DFT results

PBE0-D3(BJ)/SMD//B3LYP-D4 gives the aqueous cleavage of the Si-O bond of Si(OSi(OH)3)2F-OSi(OH)3 (a cluster model of SiO2) by F⁻ (extra explicit waters: 3, etchant: 1 M, mechanism: associative) (remark: this method missed its lab check) an activation free energy at 25 °C (largest rise from the reactants or any earlier minimum) of 81.2 kJ mol⁻¹ and a log10 k (Eyring, per bond, k in s⁻¹, 25 °C, 1 M etchant) of -1.4.
r2SCAN gives the gallium-carbon pair (Ga_Si–Cᵢ) in c-Si (charge -1, Cs symmetry, local vibrational mode: the 3rd highest of 3, mostly of atoms other than the defect's C) (remark: less sure, as it changed much in a smaller cell) a kinetic energy distribution (KED) fraction for one silicon atom 1.81 Å from the defect's carbon of 0.25, a kinetic energy distribution (KED) fraction for one silicon atom 1.78 Å from the defect's carbon of 0.23 and a kinetic energy distribution (KED) fraction for one silicon atom 1.75 Å from the defect's carbon of 0.11.
transition-state theory on optB88-vdW//r2SCAN+rVV10 gives the reaction SiH3(NiPr2) → SiH3* + NiPr2* (SiH3(NiPr2) = (diisopropylamino)silane) at a full inhibitor layer of butanethiol (bound by BuSH → C4H9S* + ½ H2; 5.7 per nm²) on clean (0001) surface of ruthenium (1.57 nm² surface unit cell, gas-phase pressure of 10 Pa) (remark: not checked against measurements; from a constrained structure, not a true saddle; the final products' energy is unknown; the inhibitors move aside, over an unknown barrier; with estimated vibrations) a lg(r_net / s⁻¹) per site, competing pathways excluded, T = 150 °C of -63.5, a lg(r_net / s⁻¹) per site, competing pathways excluded, T = 250 °C of -51.6 and a lg(r_net / s⁻¹) per site, competing pathways excluded, T = 350 °C of -43.4.
r2SCAN+rVV10 predicts that a C atom (bonded to 3 H and C; one of 2 alike) of intact adsorbed SiH3(NEt2) on clean CoSi₂(111) with the surface stacking sequence Si/Co/Si (adsorbed at a surface density of 0.91 × 10¹⁴ per cm²) (remark: at best metastable, as a reacted form is lower) has a bond distance R(C–H) of 1.09 Å, a C-C bond distance of 1.51 Å and a height relative to the topmost heavy atom of the surface before adsorption of 3.1 Å.
r2SCAN predicts that an O atom (bonded to 3 In and 1 Ga at 1.83 to 2.58 Å) in amorphous oxide of In and Ga in the atomic ratio 1:1 (sample 3, generated by quenching, no defect introduced) (remark: such values missed their lab check; a learned potential made the glass) has a nuclear quadrupole coupling constant C_Q of ¹⁷O of -3.23 MHz and a η (EFG) of 0.83.
transition-state theory on r2SCAN+rVV10 predicts that the reaction Hf(OiPr)4 → C12H27HfO4* + H* (by C-H scission; Hf(OiPr)4 = tetraisopropoxohafnium) at a full inhibitor layer of acetic acid (bound by AcOH → C2H3O2* + ½ H2; 7.4 per nm²), less one molecule per cell, on bare W(110) (1.48 nm² cell, gas at 10 Pa) (remark: not checked against measurements; with estimated vibrations) has a kB T² d ln k/dT for the reaction from the adsorbed state at 250 °C of 2.15 eV, a log10(A / s⁻¹) for the reaction from the adsorbed state at 250 °C of 9.6, a base-10 logarithm of the unimolecular rate constant from the adsorbed state in s⁻¹ at 250 °C of -11.0, a common logarithm of the rate coefficient for the reverse process (per second) at 250 °C of 10.5 and a log10 of the reaction probability per surface collision at 250 °C of -24.7.
HSE06-D3//r2SCAN+rVV10 predicts that benzene adsorbed on fluorinated α-Al2O3(0001), with 15.3 bridging F per nm² (coverage 0.73 per nm², intact) (remark: not checked against measurements) has an adsorption energy, defined as E(adsorbate/surface) − E(surface) − E(free adsorbate) of -0.45 eV.
r2SCAN with HSE06 band edges predicts that a lead substitutional on zinc in Ga1 In1 O4 Zn1 (#160) has a no-phonon line energy for hole trapping by the defect in charge state +1 of 1.91 eV, a reorganisation energy λ for hole capture by a centre of charge +1 of 0.84 eV, an average phonon energy for hole capture in charge state +1 of 59 meV, a HR factor S, lower limit (h⁺ capture, charge state +1) of 14.2, a classical barrier ΔEb for non-radiative hole capture in the +1 charge state of 0.34 eV and a photoluminescence linewidth at 300 K for recombination of a valence-band hole with the defect in charge state +1 of 0.58 eV.
r2SCAN+rVV10 gives the band of the C-H stretch of CH2 bonded to C and N (the lower in wavenumber of 2 such; 2 modes per cell) at the reacting site after the step Hf(NEtMe)4 → Hf(NEtMe)3* + NEtMe* on bare α-quartz SiO2(0001), closed by siloxane bridges (1.4 nm² cell) (remark: not checked against measurements; the product may have lower forms) an IR intensity per cell from the dynamic dipole normal to the surface of 13 km/mol.
harmonic transition-state theory on RPBE//rev-vdW-DF2 gives the surface reaction cyclo[C(CH₂CH₃)(O)CHCHCHCH](a) → CH₃CH₂C(O)CHCHCHCH(a) on the Ir(111) facet a log10(kf/s⁻¹) at 200 °C of 6.0, a log10(kf/s⁻¹) at 300 °C of 7.4, a log10(kf/s⁻¹) at 400 °C of 8.3 and a log10 of the reverse rate coefficient in s⁻¹ at 300 °C of 4.7.
r2SCAN+rVV10 predicts that V_O near the a-HfO₂/1L-MoS₂ interface (site in the amorphous HfO₂ film, 5.2 Å off interface 1, CN = 4 (Hf)) (remark: one site in one model; one charge is only metastable; a nearby site is lower; a lower state of another sort isn't counted; not converged with the cell's size; a lower structure may be missing; the same calculation in HSE06 missed its lab check) has a trap level Et(+2/+1) measured from EV of the MoS₂ monolayer of 2.76 eV and a trap level Et(+2/0) measured from EV of the MoS₂ monolayer of 2.50 eV.
LDA gives Be-doped wurtzite ZnO with Be on 8.33% of cation sites ((0001) film, biaxial strain ε = -2%, one quasi-random cation arrangement in a Zn₄₄Be₄O₄₈ cell) (remark: the same calculation in r2SCAN+rVV10 missed its lab check) an ion-clamped dielectric constant perpendicular to c of 4.64 and an extraordinary component of the high-frequency dielectric tensor, E ∥ c of 4.83.
RPBE on rescaled PBEsol geometries predicts that a step running parallel to [010] on Al-terminated (100) terraces of Al1 Ni1 (#221) (unreconstructed single-layer step, vicinal (401) surface, terrace width 11.4 Å, second most stable edge termination in PBEsol at mid-range chemical potentials, lowest-coordinated atom Al (CN 6), 0.5 excess Al atoms per period relative to bulk and terraces) (remark: such dipoles came out smaller than the few measured ones) has a dipole moment per step-edge period μ_step (positive for a work function decrease) of -0.111 D.
optB88-vdW//rev-vdW-DF2 gives Ti(cyclo[CCHCHCHCH]) adsorbed on Si-terminated C54-TiSi2(111) precovered with 2.2 Ti(Cp) per nm² (1.82 nm² surface supercell) (remark: the same calculation in rev-vdW-DF2 missed its lab check on clean surfaces) a formation energy with Ti(s), CH₄(g) and H₂(g) as reference states of 4.67 eV.
B2GP-PLYP-D3(BJ)//ωB97X-D3(BJ) predicts that the gas-phase dissociative ionization e⁻ + iPrOH → iPr + OH⁺ + 2 e⁻ (parent molecule: isopropanol) (remark: this method's mean absolute error is over its lab check's limit) has a thermochemical threshold Eth(0 K) of 16.85 eV.
detailed balance with unit sticking on RPBE//rev-vdW-DF2 gives CHCCCH(ads) on IrSi(011) (b < a < c setting) with outermost Si layer (remark: the same calculation in rev-vdW-DF2 missed its lab check on binding energies) a log10 of the thermal desorption rate constant k_des in s⁻¹ at 200 °C of -2.2, a log10 of the thermal desorption rate constant k_des in s⁻¹ at 300 °C of 1.4 and a log10 of the thermal desorption rate constant k_des in s⁻¹ at 400 °C of 4.0.
r2SCAN gives a free-standing [111] NW (diameter 0.63 nm) of N1 Ti1 (#225) (24-atom Ti₁₂N₁₂ repeat unit) a fractional coordination loss 1 − ⟨Z⟩/Z_bulk of the ideal cut (neighbors within 2.54 Å) of 33 % and a fraction of undercoordinated atoms in the ideal bulk-cut structure of 75 %.
harmonic transition-state theory on optB88-vdW//rev-vdW-DF2 gives the reaction Mo(C6H6)2* → Mo(cyclo[CCHCHCHCHCH])(C6H6)* + H* on Mo(110) precovered with 11.4 O per nm² (1.75 nm² surface supercell) (remark: the same calculation in rev-vdW-DF2 missed its lab check on clean surfaces' barriers; includes a transfer of charge that depends on the cell, and is probably overstated; the layer has a lower arrangement that the search missed; the barrier may be too high, as the path starts above the reactants' lowest state; the layer rearranges into a higher form than its reference, and a lower one may exist) a log10(kf/s⁻¹) at 200 °C of -0.5, a log10(kf/s⁻¹) at 300 °C of 1.8 and a log10(kf/s⁻¹) at 400 °C of 3.4.
LDA predicts that ZrO₂ in the polar orthorhombic Pca2_1 structure with Gd replacing 6.25% and Ce replacing 3.12% of the cations, charge-balanced by vacancies on 1.56% of the O sites (stress-free, one Zr₂₉Gd₂CeO₆₃ SQS, monodomain, 1 = long axis, 3 = polarization direction with fluorite as the nonpolar reference) (remark: not checked against measurements) has a piezoelectric tensor element e33 of -1.56 C/m2, a piezoelectric tensor element e31 of -0.47 C/m2, a piezoelectric tensor element e32 of -1.60 C/m2, a piezoelectric tensor element e15 of 0.00 C/m2 and a piezoelectric tensor element e24 of 0.83 C/m2.
harmonic transition-state theory on RPBE//rev-vdW-DF2 predicts that the reaction Al(N(CH₃)₂)I2* → AlI₂* + N(CH₃)₂* on Al/Sc-terminated Al₃Sc(111) has a log10(kf/s⁻¹) at 200 °C of 6.6, a log10(kf/s⁻¹) at 300 °C of 7.8, a log10(kf/s⁻¹) at 400 °C of 8.7, a 300 °C reverse rate constant per site at unit coverages, log10(k/s⁻¹) of 11.0 and a log10 of the reaction probability per gas-surface collision at 300 °C of -2.2.
r2SCAN+rVV10 predicts that B/Lu co-substituted wurtzite AlN with cation-site fractions of 4.17% B and 4.17% Lu (cell and ions relaxed to zero stress, single Al₄₄B₂Lu₂N₄₈ SQS cell) has an effective coordination number of aluminum of 4.0, a mean bond length around Al of 1.890 Å, an effective coordination number of boron of 3.9, a mean bond length around B of 1.668 Å, an effective coordination number of lutetium of 4.0 and a mean bond length around Lu of 2.120 Å.
ωB97M-V//ωB97X-D3(BJ) predicts that the gas-phase dissociation B(OiPr)⁺ → B⁺ + OiPr (remark: not checked against measurements) has an energy change on dissociation at 0 K of 6.01 eV.
RPBE//r2SCAN+rVV10 predicts that the reaction Hf* + 4 F* + 3 HCOOH(g) → Hf vacancy + HfF(HCOO)3(g) + 3 HF(g) at a top Hf atom (originally bonded to already come out onto the surface, 6.3 Å from its site, and has 6 F) on fluorinated (1̄11) facet of m-HfO₂ carrying 18.3 F per square nanometre (after surface restructuring, in a cell of 1.31 nm²) (remark: r2SCAN+rVV10 missed its lab check on which materials etch; the surface has many rebuilt forms, and lower ones may exist; the surface is metastable, as it has a lower form) has an overall ΔE per removed atom of 2.23 eV.
PBEsol (partly with r2SCAN force constants) + T-matrix and Boltzmann transport gives a niobium substitutional on carbon in zinc-blende SiC (charge state +3, off-site Nb (interstitial–vacancy-like), free-carrier scattering neglected, defect concentration 1×10²⁰ cm⁻³) (remark: the same calculation in r2SCAN missed its lab check on dopants that give free carriers; the defect's scattering is probably a little low; may not be converged in the phonon mesh) a κL (300 K, boundary MFP 20 nm) of 23.0 W/m·K, a κL (300 K, boundary MFP 100 nm) of 40.4 W/m·K and a κL (300 K, boundary MFP 1000 nm) of 60.3 W/m·K.
ωB97M-V/SMD//B3LYP-D4 gives Si-Cl bond breaking in SiCl₃-Cl (etch species: HF₂⁻, solvent: water) (extra explicit waters: 3, etchant: 1 M, mechanism: associative) (remark: this method missed its lab check) an activation free energy at 25 °C (largest rise from the reactants or any earlier minimum) of 41.6 kJ mol⁻¹, a log10 k (Eyring, per bond, k in s⁻¹, 25 °C, 1 M etchant) of 5.5 and a log_10 of the per-bond second-order Eyring rate constant (M⁻¹ s⁻¹) at 25 °C in the dilute limit of 5.5.
r2SCAN gives an O atom (bonded to 1 In and 3 Zn; 3.13 Å from the defect) at interstitial H (charge -1; as a hydroxyl; nearest metals Zn at 2.4 Å, Ga at 2.5 Å, Zn at 2.6 Å, In at 2.8 Å and In at 3.0 Å) in non-crystalline In–Ga–Zn oxide with [In]:[Ga]:[Zn] = 5:1:6 (remark: such values missed their lab check; a learned potential made the glass; it may ionize in a larger cell; metals trap two of the electrons, and in HSE06 such forms are almost never as stable as charge +1) a nuclear quadrupole coupling constant C_Q of ¹⁷O of -2.99 MHz and a η (EFG) of 0.39.
r2SCAN + T-matrix and Boltzmann transport gives a magnesium substitutional on aluminum in Al1 Sb1 (#216) (defect charge -1, concentration 1e20 cm⁻³, carrier-phonon scattering not included) (remark: this method missed its lab check on dopants that give free carriers; the defect's scattering is probably a little low) an average inverse relaxation time for phonon-defect scattering at 0.5 THz (force-constant change ΔK only) of 0.029 ns⁻¹, an average inverse relaxation time for phonon-defect scattering at 1 THz (force-constant change ΔK only) of 0.69 ns⁻¹, an average inverse relaxation time for phonon-defect scattering at 1.5 THz (force-constant change ΔK only) of 19 ns⁻¹, an average inverse relaxation time for phonon-defect scattering at 2 THz (force-constant change ΔK only) of 55 ns⁻¹ and an average inverse relaxation time for phonon-defect scattering at 3 THz (force-constant change ΔK only) of 28 ns⁻¹.
optB88-vdW//rev-vdW-DF2 gives H atom transfer from adsorbed SiHBr to the Si-terminated TaSi₂(101̄2) surface, leaving SiBr* (remark: not checked against measurements; the surface itself rearranges) a reaction energy with each species adsorbed separately of -0.11 eV.
r2SCAN+rVV10 predicts that Y-doped wurtzite GaN with Y on 33.3% of cation sites ((0001) film, biaxial strain ε = -1%, one quasi-random cation arrangement in a Ga₃₂Y₁₆N₄₈ cell) (remark: not checked against measurements) has a c-axis longitudinal speed of sound under open-circuit conditions of 6.61 km s⁻¹.
r2SCAN+rVV10 predicts that an m-ZrO₂ (010) slab in vacuum (P21/c, 6 cation layers) (H₂O coverage of 2 per 27 Å² on each side) (remark: the same calculation in HSE06 missed its lab check; sensitive to the arrangement of H; the k-mesh can miss a band edge) has a bulk-based ionization potential (IP) of the surface with higher E_vac of 6.06 eV and an ionization energy from the bulk VBM at the surface with the lower vacuum level of 5.52 eV.
scalar-relativistic Hartree-Fock predicts that an isolated Y⁰–Sb⁰ atom pair (lowest-lying state found, classical elastic scattering, repulsive part of the interaction, vs. relative kinetic energy) (remark: not checked against measurements) has a σm at 100 eV of 5.67 Å², a σm at 300 eV of 3.44 Å², a σm at 1000 eV of 1.88 Å² and a σm at 3000 eV of 0.996 Å².
PBE0-D3(BJ)//ωB97X-D3(BJ) gives the gas-phase dissociative ionization e⁻ + Sn(iPr)(NMe2) → Sn(iPr) + NMe2⁺ + 2 e⁻ (remark: not checked against measurements; a ground state's spin is unsure; the ion is taken intact, though it has a lower isomer) a thermochemical threshold Eth(0 K) of 11.30 eV.